wurtzite GaN (P6₃mc), Taᵢ defect, charge state +3 / HSE06 (remark: rough, as a distortion around the defect is nearly unstable) / Ta–N bond-stretching stiffness for each of the 2 N atoms closest to Ta: 15.8 eV/Å² / Ta–N stretching force constant for the 3rd nearest N atom: 14.7 eV/Å² / Ta–N stretching force constant for the 4th nearest N atom: 0.8 eV/Å² / k_stretch(Ta–Ga) for the nearest Ga: 16.7 eV/Å²